Computed values

| Crystal | Case | Method | Remark | Initial-state O 1s binding-energy shift (relative to its element's mean in the defect-free film) [eV] | Initial-state O 1s binding-energy shift (relative to the same atom without the defect) [eV] |
|---|---|---|---|---|---|
| a-InZnO (In:Zn = 1:2) | O atom (bonded to 1 In and 2 Zn; 3.73 Å from the defect) at an O vacancy holding two H (charge +2; as one H on metal and a hydroxyl; the missing O was bonded to 2 In and 2 Zn; nearest metals In at 2.1 Å, Zn at 2.1 Å, Zn at 2.4 Å, In at 2.8 Å and Zn at 3.0 Å) | r²SCAN | not checked against measurements; a learned potential made the glass; without the cell's charged background, about 0.2 eV higher per unit of positive charge; with the core hole its sign may differ | -0.19 | 0.09 |
| a-InGaO (In:Ga = 1:5) | O atom (bonded to 3 Ga; 3.37 Å from the defect) at interstitial H (charge +1; as a hydroxyl; nearest metals Ga at 2.4 Å, Ga at 2.5 Å, Ga at 2.6 Å, Ga at 3.0 Å and Ga at 3.4 Å) | r²SCAN | not checked against measurements; a learned potential made the glass; without the cell's charged background, about 0.2 eV higher per unit of positive charge; with the core hole its sign may differ | -0.12 | -0.01 |